Computed values

| Compound | Space group | Case | Functional | Remark | HSE06 phonon thermal conductivity in the b direction at 600 K from Boltzmann transport theory with one element's mass artificially altered [W/(m·K)] | HSE06 phonon thermal conductivity in the c direction at 600 K from the Boltzmann transport equation with the mass of one atomic species changed [W/(m·K)] |
|---|---|---|---|---|---|---|
| tetragonal Cr2SiO5 | I4_1/amd | temperature: 600, mass of: Cr, mass: 27.0 | Boltzmann equation in the hybrid HSE06, with Cr's mass set to 27 | without scattering by spins | 17.90 | 8.46 |